Computed values

Crystal, System, Theory, Remark, Result
amorphous In-Ga-Zn oxide (In:Ga:Zn = 3:1:2), "O atom (bonded to 2 In and 1 Zn; to 2 In and 2 Zn without the defect; 3.29 Å from the defect) at an O vacancy (charge +2; the missing O was bonded to 2 In and 1 Ga; nearest metals Ga at 2.4 Å, In at 2.6 Å, Ga at 3.2 Å, In at 3.3 Å and Zn at 3.4 Å)", HSE06 on r2SCAN geometries, such values missed their lab check; a learned potential made the glass, quadrupole coupling C_Q of ¹⁷O 3.99 MHz
monoclinic ZrO2, "V_Zr, charge -1, spin 1/2, about C1 symmetry, nucleus: Zr with 7 O at 2.04 to 2.39 Å, 3.34 Å from the atom with the most spin", DD-PBE0 on HSE06 geometries, the state is in doubt; the isotropic part is numerically unsure by about 3 MHz; the isotropic part lacks core polarization, isotropic ⁹¹Zr hyperfine coupling a 2.56 MHz
"AlN (000-1) surface, 2×2, Al adatoms, otherwise adsorbate-free", "reaction NH3(g) → NH2* + H* (dissociative adsorption; NH2 goes to the Al adatom and H to the N rest atom) at an adatom and the nearest rest atom (bare Al and bare N), 1.00 nm² cell", transition-state theory on rev-vdW-DF2//r2SCAN+rVV10, r2SCAN+rVV10 missed its lab check on barriers, "log10 of the rate constant of crossing the barrier in s⁻¹ (from the adsorbed state, 1100 °C) 11.0; log10 of the rate constant of crossing the barrier in s⁻¹ (from the adsorbed state, 1350 °C) 11.1; log10 of the rate constant of crossing the barrier in s⁻¹ (from the adsorbed state, 1600 °C) 11.2"
"indium gallium oxide (amorphous, 1 In per 1 Ga)", "36 Ga atoms, defect-free, quenched sample 2", LAK on r2SCAN geometries, such values missed their lab check; a learned potential made the glass, mean size of the quadrupole coupling C_Q of ⁷¹Ga (over all) 17.6 MHz; mean size of the quadrupole coupling C_Q of ⁷¹Ga (over the 16 bonded to 4 O) 17.2 MHz; mean size of the quadrupole coupling C_Q of ⁷¹Ga (over the 19 bonded to 5 O) 18.5 MHz
monoclinic (P21/c) ZrO2 with N on 3.12% of the anion sites and F on 3.12% of the anion sites, "stress-free, Zr32O60N2F2 cell", r²SCAN, not checked against measurements, shortest edge of the pseudocubic cell 5.170 Å; middle edge of the pseudocubic cell 5.221 Å; longest edge of the pseudocubic cell 5.341 Å
clean Cu(100), "ordered monolayer of the thiol C10H5F17S (R-SH → RS* + ½ H2, R = 1H,1H,2H,2H-perfluorodecyl), 2.25 molecules per nm², 1 per cell", r2SCAN+rVV10 on rev-vdW-DF2 geometries, not checked against measurements; without the metal adatoms that real thiolates bind, "reaction energy per molecule (from the uncoated surface and the gas, negative if favourable) -2.57 eV"
"amorphous Si3N4, surface groups: 4.3 NH2/nm² + 4.3 NH/nm²", "tricarbonyl(2,3-dimethylbutadiene)ruthenium adsorbed on a full inhibitor layer of acetic acid (bound by AcOH + NH2* → C2H3O2* + NH3; 4.3 per nm²), less one molecule per cell,, 1.16 nm² cell", transition-state theory on HSE06-D3(BJ)//r2SCAN+rVV10, not checked against measurements; one patch of a glass that a learned potential made; the slab has a lower form; with estimated vibrations, Arrhenius activation energy of molecular desorption (250 °C) 0.71 eV; log10 of the rate constant of molecular desorption in s⁻¹ (150 °C) 10.0; log10 of the rate constant of molecular desorption in s⁻¹ (250 °C) 11.6; log10 of the rate constant of molecular desorption in s⁻¹ (350 °C) 12.7
amorphous InGaZnO4, "O atom (of a hydroxyl; neighbours Ga at 1.87 Å (which has 4 O), In at 2.27 Å (5 O); H at 0.993 Å; 0.99 Å from the defect) at an O vacancy holding two H (charge +2; as one H on metal and a hydroxyl; the missing O was bonded to 3 In and 1 Ga; nearest metals In at 2.1 Å, In at 2.2 Å, Ga at 2.3 Å, In at 2.4 Å and Ga at 3.4 Å)", LAK ΔSCF on r2SCAN geometries, "a learned potential made the glass; without the cell's charged background, about 0.2 eV higher per unit of positive charge", core-level O 1s binding-energy shift (relative to its element's mean in the defect-free film) 1.42 eV